{"compound": "interstitial O near the interfaces of SiO2 on 4H-SiC(0001) and (000-1)", "system": "0.6 Å into the amorphous SiO2 from interface 2, the C face, (000-1), of 4H-SiC against SiO2, bonded to 1 C + 2 Si at charge +2, bonded to 2 Si at charge -2", "method": "DFT (r2SCAN)", "remark": "one site in one model; shallow levels aren't counted", "stable charge with the Fermi level at the VBM of 4H-SiC [e]": 0.00, "stable charge with the Fermi level at the CBM of 4H-SiC [e]": -2}